Calculated properties

Formula  Functional  Shortest bond from adsorbate C to surface Ru [Å]  Shortest bond from adsorbate O to surface Ru [Å]  Longest C-C bond length within the adsorbate [Å]  C-O bond length within the adsorbate [Å]
C(CH<sub>2</sub>CH)CH(O)CHCHCHCH ring adsorbed on Ru(10-11)  rev-vdW-DF2  2.05  2.08  1.53  1.46